Computed values

## Ca2LaNbO6 (R3), S substituting for O (next to 2 Ca, 1 La and 1 Nb), 1 in 18
rSCAN results
remark: doubtful: it includes the strain energy of another functional's geometry
substitution energy E_sub: 3.11 eV

## Al2TeS (P4/mmm)
PBEsol results
volume: 21.0 Å^3/atom

## scandium(III) selenide (Sc2Se3) (C2/c), neutral vacancy on the Sc sublattice (site 1 of 2), 30 atoms per supercell
r2SCAN results
average outward breathing displacement of the defect's nearest neighbours: 0.029 angstrom
largest displacement of a host atom: 0.115 angstrom

## NdScO4 (Cm)
PBEsol results
mass density: 5.772 g/cm^3
mean nearest-neighbour distance: 1.918 angstrom
average distance from Sc to its 7 nearest neighbors: 2.214 angstrom
average distance from Nd to its 7 nearest neighbors: 2.367 angstrom

## CdHg3ZnTe5 (Cm), neutral vacancy on the Te sublattice (site 4 of 5), 30-atom supercell, elemental reference states
PBEsol results
ΔEf: 2.52 eV

## Sc4Co2Au (R-3m)
HSE06 results
theoretical energy band gap: 0.00 eV

## cotunnite hafnia (Pnma), substitutional Pb on the Hf site, 1/8 substitution
HSE06 results
remark: doubtful: it includes the strain energy of another functional's geometry
substitution energy E_sub: 9.20 eV

## Heusler MnFe2Si, substitutional Li on the Si site, 1/8 substitution
PBEsol results
electronic DOS in a window of about ±0.4 eV centered on the Fermi energy: 0.832 states/eV per atom
spin polarization ratio near the Fermi energy: 80.92 %
net μ_spin per cell: 21 Bohr magnetons
max. atomic spin moment ms: 2.348 Bohr magnetons

## Sc8Te (10-10) (P-62m), 14.5 Å thick film
vdW-DF2 results
remark: doubtful: it includes the strain energy of another functional's geometry
γ_surf: 1.24 J/m^2

## UPtSn (10-10) (P-62m), 12.6 Å thick film
PET-OMat-S (machine-learned potential) results
γ_surf: 1.05 J/m^2

## RbK2H2F (001) (I4/mmm), 8.4 Å thick film
HSE06 results
theoretical energy band gap: 3.94 eV

## YPd7 (Fm-3m), neutral vacancy on the Pd sublattice (next to 10 Pd and 2 Y), 32-atom cell, Pd-rich growth conditions
r2SCAN results
ΔEf: 1.20 eV

## 1T-palladium ditelluride, substitutional W on the Pd site, 1/9 substitution
MS1 results
remark: doubtful: a missing or small moment may come from starting with too little spin, or none
electronic DOS in a window of about ±0.4 eV centered on the Fermi energy: 0.545 states/eV per atom

## NbIrCuAl (F-43m), substitutional Ge on the Al site, 1/8 substitution
HSE06 results
remark: doubtful: it includes the strain energy of another functional's geometry
substitution energy E_sub: 1.66 eV

## K5Rb3Th2Se8 (P1)
PBEsol results
ΔEf: -1.35 eV per atom

## TiGaF6 (R-3)
MVS results
max. atomic spin moment ms: 0.904 Bohr magnetons

## Sc6MnAs2 (P-62m), (10-10) surface, 6.2 Å film
HISS results
theoretical energy band gap: 0.00 eV

## Ba5P4 (001) (Cmce), 12.5 Å thick film
r2SCAN results
ionization potential: 2.01 eV

## AgAlGeS4 (I-4), neutral Ge vacancy, 35-atom cell, from the pure elements
LDA results
remark: doubtful: it includes the strain energy of another functional's geometry
ΔEf: 3.26 eV

## In4GaAs3Sb2 (Cm)
PET-OMAD-S+D3(BJ) (machine-learned potential) results
lowest ω_opt(Γ) (< 0 if imaginary): 37.01 cm⁻¹

## CdHg4SeS4 (P1)
HSE06 results
theoretical energy band gap: 0.59 eV

## Co2AuSn4 (10-11) (R-3m), 10.7 Å thick film
HSE06 results
theoretical energy band gap: 0.00 eV

## FrCuF3 (I4/mcm)
vdW-DF2 results
volume: 19.0 Å^3/atom

## Y2LuScO6 (010) (P21/c), 5.5 Å thick film
MACE-MPA-0 (machine-learned potential) results
γ_surf: 1.28 J/m^2